Computed values

Calculations on tetragonal CuAlI4 in P-42c with r2SCAN+rVV10 yield a shear modulus of 10 GPa and a Young's modulus of 25 GPa.
Measurements on AlN (P63mc) find a shear modulus of 131 GPa (ceramic, average over several tests, plate impact tests). Measurements on AlN (phase not stated) find a Young's modulus of 310 GPa (ceramic, liquid-phase sintered). Calculations on AlN in F-43m with DFT (r2SCAN) yield a shear modulus of 134 GPa and a Young's modulus of 331 GPa.
Calculations on orthorhombic Zn8SeS7 in Pmn2_1 with r2SCAN+rVV10 yield a shear modulus of 34 GPa and a Young's modulus of 89 GPa.
With DFT (r2SCAN), we obtain for tetragonal Ta3W2Ni4 in I4/mmm a shear modulus of 105 GPa and a Young's modulus of 276 GPa.
With DFT (r2SCAN), we obtain for anti-bixbyite beryllium nitride a shear modulus of 201 GPa and a Young's modulus of 465 GPa.
Calculations on orthorhombic potassium dihydrogen vanadate in P2_12_12_1 with DFT (r2SCAN) yield a shear modulus of 13 GPa and a Young's modulus of 33 GPa.
Calculations on hexagonal Al8VMo3N16H8 in P6_3/mmc with DFT (r2SCAN) yield a shear modulus of 54 GPa and a Young's modulus of 132 GPa.
With r2SCAN+rVV10, we obtain for orthorhombic TlYMgS3 in Cmcm a shear modulus of 15 GPa and a Young's modulus of 39 GPa.
With DFT (r2SCAN), we obtain for Ba2WMoO8 in I-4 a shear modulus of 26 GPa and a Young's modulus of 68 GPa.
Calculations on trigonal NaTaTe2 in P31m with r2SCAN+rVV10 yield a shear modulus of 29 GPa and a Young's modulus of 73 GPa.
Calculations on tetragonal Pd2AuGa in P4/mbm with DFT (r2SCAN) yield a shear modulus of 57 GPa and a Young's modulus of 153 GPa.
With r2SCAN+rVV10, we obtain for tetragonal AgMgBeAlSe4 in I-4 a shear modulus of 23 GPa and a Young's modulus of 62 GPa.
Calculations on NaNi34Zn23GaGe5 in Amm2 with DFT (r2SCAN) yield a shear modulus of 45 GPa and a Young's modulus of 124 GPa.
With DFT (r2SCAN), we obtain for triclinic CaMgMo6Se8 in P-1 a shear modulus of 32 GPa and a Young's modulus of 79 GPa.
With DFT (r2SCAN), we obtain for tetragonal K2HfGeO5 in P4/nmm a shear modulus of 40 GPa and a Young's modulus of 103 GPa.
Calculations on triclinic SrGa2(SeO3)4 in P-1 with DFT (r2SCAN) yield a shear modulus of 34 GPa and a Young's modulus of 86 GPa.
With DFT (r2SCAN), we obtain for monoclinic Ga2Ti2O7 in C2/c a shear modulus of 42 GPa and a Young's modulus of 112 GPa.
Calculations on orthorhombic nickel rhodite in Imma with r2SCAN+U yield a shear modulus of 52 GPa and a Young's modulus of 143 GPa.
Calculations on monoclinic TiNb7N12 in Pm with DFT (r2SCAN) yield a shear modulus of 157 GPa and a Young's modulus of 404 GPa.
Calculations on tetragonal MnNi12Ga2Sb in I4/mmm with DFT (r2SCAN) yield a shear modulus of 89 GPa and a Young's modulus of 232 GPa.
Calculations on triclinic V6CN in P-1 with DFT (r2SCAN) yield a shear modulus of 97 GPa and a Young's modulus of 256 GPa.
Calculations on orthorhombic KAuC in Cmcm with DFT (r2SCAN) yield a shear modulus of 22 GPa and a Young's modulus of 54 GPa.
Calculations on orthorhombic Hf9C4N6 in Cmcm with DFT (r2SCAN) yield a shear modulus of 140 GPa and a Young's modulus of 351 GPa.
Calculations on orthorhombic NaGeB3O7 in Pna2_1 with DFT (r2SCAN) yield a shear modulus of 20 GPa and a Young's modulus of 40 GPa.
With DFT (r2SCAN), we obtain for Ba2AgBiO6 in Fm-3m a shear modulus of 32 GPa and a Young's modulus of 88 GPa.
With DFT (r2SCAN), we obtain for tetragonal Ti2Fe4AlSb in P4/mmm a shear modulus of 144 GPa and a Young's modulus of 353 GPa.
With r2SCAN+rVV10, we obtain for tetragonal Ga2GeTe in P-4m2 a shear modulus of 34 GPa and a Young's modulus of 85 GPa.
Calculations on cubic Ag3TeBr in P2_13 with r2SCAN+rVV10 yield a shear modulus of 4 GPa and a Young's modulus of 13 GPa.
With DFT (r2SCAN), we obtain for orthorhombic zinc metatitanate in Imma a shear modulus of 57 GPa and a Young's modulus of 152 GPa.
With DFT (r2SCAN), we obtain for tetragonal BaWS4 in I4_1/acd a shear modulus of 6 GPa and a Young's modulus of 16 GPa.
Calculations on cubic Na3Sc2V3O12 in Ia-3d with DFT (r2SCAN) yield a shear modulus of 43 GPa and a Young's modulus of 110 GPa.
With DFT (r2SCAN), we obtain for tetragonal Mg4Co2Rh5As3P3 in P4/mmm a shear modulus of 78 GPa and a Young's modulus of 199 GPa.